Computed values

Q: What does r²SCAN give for B on Ga's site next to Li on Ga's site in wurtzite GaN (space group P63mc) (charge -2, C1 symmetry, local vibrational mode: the 2nd highest of 8 found about its light atoms) (remark: further local modes may be missing; may lie within the host's longitudinal optical band)?
A: The isotope shift of the harmonic wavenumber (¹⁰B in place of ¹¹B at the defect's B) is 10.0 cm-1 and the isotope shift of the harmonic wavenumber (¹⁵N in place of ¹⁴N at an N 1.55 Å from the defect's B) is -6.1 cm-1.

Task: estimate the r²SCAN result for the N-Si pair (N(O)–Si(Zn)) in B4 zinc oxide (charge +1, Cs symmetry, local vibrational mode: the highest of 10, shared by the defect's N and Si) (remark: its lab check passed, but had no case like this).
Answer: isotope shift of the harmonic wavenumber (³⁰Si in place of ²⁸Si at the defect's Si) -9.4 cm-1 and isotope shift of the harmonic wavenumber (¹⁵N in place of ¹⁴N at the defect's N) -20.7 cm-1

Task: estimate the r²SCAN result for Hf on Y's site next to interstitial H in cubic Y2O3 (space group Ia-3) (charge 0, C1 symmetry, local vibrational mode: the highest of 3).
Answer: isotope shift of the harmonic wavenumber (D in place of the defect's H) -331.5 cm-1 and harmonic H/D wavenumber ratio (D in place of the defect's H) 1.396